DFT results

We ran RPBE//rev-vdW-DF2 on the surface reaction RuCl(ads) + H(ads) → Ru(ads) + HCl(ads) on Ru(0001) (remark: probably too high; only an estimate, as no saddle converged; the top lies below the separated reactants or products) and found that its activation barrier from the separately adsorbed reactants is 1.86 eV. We ran LAK on r2SCAN+rVV10 geometries on 2H-MoTe2 (P63/mmc) with Nb on 12.5% of the Mo sites (1.6×10²¹ cm⁻³) (bulk layered crystal, periodic array of neutral dopants, at the undoped r2SCAN+rVV10 lattice, no spin-orbit coupling) (remark: not checked against measurements) and found that its shift of the valence band edge on doping (aligned at the host's cores) is 0.142 eV, its spectral weight kept by the valence band edge is 94 %, its share of the valence band edge on Nb is 8.4 %, its spin splitting of the valence band edge (minority minus majority) is 0.023 eV, its shift of the conduction band edge on doping (aligned at the host's cores) is 0.080 eV and its spectral weight kept by the conduction band edge is 94 %. We ran PBE0-D3(BJ)//ωB97X-D3(BJ) on the gas-phase dissociative ionization e⁻ + Ta(NMe2)5 → Ta(NMe2)4⁺ + NMe2 + 2 e⁻ (remark: not checked against measurements) and found that its thermochemical threshold energy at 0 K is 7.01 eV. We ran PBEsol on HSE06 geometries on C on Si's site in alpha-quartz SiO2 (space group P3221) (charge +1, spin 1/2, about C1 symmetry, nucleus: O with 2 Si at 1.60 to 1.62 Å, 2.58 Å from the atom with the most spin) and found that its isotropic ¹⁷O hyperfine coupling a is 0.20 MHz, its axial ¹⁷O hyperfine coupling b (A∥ = a + 2b) is -15.8 MHz, its quadrupole coupling eQVzz/h of ¹⁷O is -4.64 MHz and its net spin on the atom (in its Voronoi cell) is 0.093 electrons. When Cl_i in cubic aluminium phosphide is calculated with r2SCAN with HSE06 band edges (remark: a lower state may be missing), the highest stable charge is 1 e and the lowest stable charge is -1 e. We ran r2SCAN+rVV10 on the reaction [C2H5O]* + Hf(NMe2)4 → NMe2* + [C2H5O]Hf(NMe2)3 (Hf(NMe2)4 = tetrakis(dimethylamido)hafnium) at a full inhibitor layer of ethanol (bound by EtOH + OH* → C2H5O* + H2O; 4.7 per nm²), less one molecule per cell, on amorphous Ta2O5 surface bearing 4.7 OH groups per nm² (1.27 nm² cell) (remark: not checked against measurements; one patch of a glass that a learned potential made; the slab has a lower form) and found that its reaction energy (from the separated reactants to the separated products) is -0.17 eV. We ran CCSD(T)//ωB97X-D3(BJ) on dissociative electron attachment to gas-phase CHF2CHF2 yielding CHF2CF2⁻ + H (parent molecule: 1,1,2,2-tetrafluoroethane) (remark: not checked against measurements) and found that its thermochemical threshold energy at 0 K is 2.78 eV. We ran r2SCAN meta-GGA on ZrAl3-type InPd3 (space group I4/mmm, No. 139) and found that its lattice constant a is 4.083 Å and its lattice constant c is 15.334 Å.